Mg-Fe-Ag compound MgFeAg₂ [Fm-3m]
functional: r2SCAN
total magnetic moment per atom: 0.00 Bohr magnetons per atom

titanium(IV) selenide [P-31m]
functional: r2SCAN+rVV10
total magnetic moment per atom: 0.00 Bohr magnetons per atom

boron bismuthide [F-43m]
functional: r2SCAN+rVV10
total magnetic moment per atom: 0.00 Bohr magnetons per atom

InAlO3 [P63/mmc]
functional: r2SCAN
total magnetic moment per atom: 0.00 Bohr magnetons per atom

molybdenum silicide Mo₉Si [P-1]
functional: r2SCAN
total magnetic moment per atom: 0.00 Bohr magnetons per atom

potassium gallium telluride KGaTe₂ [I4/mcm]
functional: r2SCAN
total magnetic moment per atom: 0.00 Bohr magnetons per atom

B₂O₂S [C2]
functional: r2SCAN+rVV10
total magnetic moment per atom: 0.00 Bohr magnetons per atom

barium nickel titanium oxide BaNi₂TiO₆ [I4/mcm]
functional: r2SCAN+U
remark: the magnetic order is undecided
total magnetic moment per atom: 0.20 Bohr magnetons per atom

lanthanum rhodium boride LaRhB [Cmmm]
functional: r2SCAN
total magnetic moment per atom: 0.00 Bohr magnetons per atom

Fe-Ga-Al compound FeGa₂Al [Cmcm]
functional: r2SCAN
total magnetic moment per atom: 0.25 Bohr magnetons per atom

magnesium ferrite [I-43d]
functional: r2SCAN
total magnetic moment per atom: 0.00 Bohr magnetons per atom
measured: MgFe2O4 (spinel, Fd-3m): saturation moment per atom 0.157 μB

C3Sb5As [P-3]
functional: r2SCAN+rVV10
total magnetic moment per atom: 0.00 Bohr magnetons per atom